DFT results

Na2CdCl4 (Cmmm) was studied in DD-r2SCANH, where its theoretical band gap equals 7.4 eV.
Within HSE06 hybrid DFT, a neutral interstitial C atom in VW2Si6 (C222) (36-atom simulation cell) is found to have a DOS near EF (about ±0.4 eV) of 0.184 states/eV per atom.
Within BEEF-vdW, Ca3Au3PSb2 (P-62m) is found to have a formation energy per atom of -0.7 eV per atom.
HfZrO (P3m1) was studied in BEEF-vdW, where its V/N equals 16 Å^3/atom.